Mn substituting for Si at the Σ9 (221)[1-10] symmetric tilt grain boundary in fluorite CoSi2, one solute atom per 1.27 nm² / r²SCAN (remark: not checked against measurements; the solute relaxes over 1 Å off that site) / E_seg at the most stable segregation site, relative to a substitutional site in bulk CoSi2 (negative if bound): -0.77 eV